* K4CdBi2 (R-3m): r2SCAN computed band-gap energy 0.78 eV